First-principles data

Formula & System & Method & Remark & Result \\
\hline
clean (111) surface of copper & reaction Ta(NtBu)(NMe2)3 → C10H26N4Ta* + H* (by C-H scission; Ta(NtBu)(NMe2)3 = (tert-butylimido)tris(dimethylamido)tantalum), lateral cell area 1.48 nm², under 10 Pa of gas & transition-state theory on optB88-vdW//r²SCAN+rVV10 & r2SCAN+rVV10 missed its lab check on sticking probabilities; assumes that the H is carried off & log10 of the net rate per site in s⁻¹, ignoring competing reactions (150 °C) 3.3; log10 of the net rate per site in s⁻¹, ignoring competing reactions (250 °C) 1.9; log10 of the net rate per site in s⁻¹, ignoring competing reactions (350 °C) 0.8; log10 of the net rate per site in s⁻¹, ignoring competing reactions (450 °C) 0.1 \\
clean, unfunctionalized surface of amorphous HfO$_{2}$ & reaction [C6H5N]H* + Hf(NMe2)4 → [C6H5N]Hf(NMe2)3* + HNMe2 (Hf(NMe2)4 = tetrakis(dimethylamido)hafnium) at a full inhibitor layer of aniline (bound by aniline → C6H6N* + H*; 1.7 per nm²), less one molecule per cell,, lateral cell area 1.19 nm², under 10 Pa of gas & transition-state theory on r²SCAN+rVV10 & not checked against measurements; one patch of a glass that a learned potential made; the reference layer relaxed to a lower form; with estimated vibrations & log10 of the net rate per site in s⁻¹, ignoring competing reactions (150 °C) -2.3; log10 of the net rate per site in s⁻¹, ignoring competing reactions (250 °C) 0.6; log10 of the net rate per site in s⁻¹, ignoring competing reactions (350 °C) 2.6 \\
TiN(100) (clean surface) & reaction [C2H3O2]* + RuCpEt(CO)2 → [C2H3O2]Ru(C5H5)Et(CO)* + CO (RuCpEt(CO)2 = dicarbonyl(cyclopentadienyl)(ethyl)ruthenium) at a full inhibitor layer of acetic acid (bound by AcOH → C2H3O2* + ½ H2; 5.6 per nm²), lateral cell area 1.78 nm², under 10 Pa of gas & transition-state theory on optB88-vdW//r²SCAN+rVV10 & not checked against measurements; from a constrained structure, not a true saddle; the final products' energy is unknown; with estimated vibrations & log10 of the net rate per site in s⁻¹, ignoring competing reactions (150 °C) -56.2; log10 of the net rate per site in s⁻¹, ignoring competing reactions (250 °C) -45.9; log10 of the net rate per site in s⁻¹, ignoring competing reactions (350 °C) -38.8 \\
α-cristobalite SiO2(101) with 4.9 single silanols per nm² & reaction O-H* + Ru(tmm)(CO)3 → O-Ru(CO)3(tmm·H)* (Ru(tmm)(CO)3 = tricarbonyl(trimethylenemethane)ruthenium), 1.63 nm² cell, gas at 10 Pa & transition-state theory on HSE06-D3(BJ)//r²SCAN+rVV10 & r2SCAN+rVV10 missed its lab check on sticking probabilities; the product can fall back, so it assumes a further step that takes 1 s; the saddle may be that of another motion & log10 of the net rate per site in s⁻¹, ignoring competing reactions (150 °C) -8.4; log10 of the net rate per site in s⁻¹, ignoring competing reactions (250 °C) -8.7; log10 of the net rate per site in s⁻¹, ignoring competing reactions (350 °C) -9.5; log10 of the net rate per site in s⁻¹, ignoring competing reactions (450 °C) -10.1 \\
clean (110) surface of tungsten & reaction MoO2Cl2 → MoOCl2* + O* at a full inhibitor layer of butanethiol (bound by BuSH → C4H9S* + ½ H2; 6.1 per nm²), less one molecule per cell,, lateral cell area 1.48 nm², under 10 Pa of gas & transition-state theory on rev-vdW-DF2//r²SCAN+rVV10 & not checked against measurements; from a constrained structure, not a true saddle; the adsorbed precursor is ionized, so this holds only at about one per cell; the rate leaves out the wait in a deeper state, so may be far too fast; the reference layer relaxed to a lower form; the top may be a constrained point on the way into the layer; with estimated vibrations & log10 of the net rate per site in s⁻¹, ignoring competing reactions (250 °C) 3.1; log10 of the net rate per site in s⁻¹, ignoring competing reactions (400 °C) 2.3; log10 of the net rate per site in s⁻¹, ignoring competing reactions (550 °C) 1.8 \\